Computed values

With r²SCAN+U, we obtain for orthorhombic CoMn₂O₅ in #74 a largest atomic moment of 2.69 μB, a magnetisation of 0.41 T and a lead of parallel spins over the best other order of -36 meV per magnetic atom. With r²SCAN, we obtain for Cr6Pt in C2/m a largest atomic moment of 3.08 μB, a magnetisation of 0.00 T and a size of the spin polarisation at Fermi level of 0.00 %.